crystal; system; functional; remark; segregation energy relative to the equivalent site in bulk NiAl (negative if bound), most stable site [eV]
Ta_Al defect at the Σ9 (221)[1-10] symmetric tilt GB in CsCl-type NiAl; solute concentration per unit boundary area: 1.35 nm⁻²; DFT-r2SCAN; "not checked against measurements; a lower structure may exist"; -0.79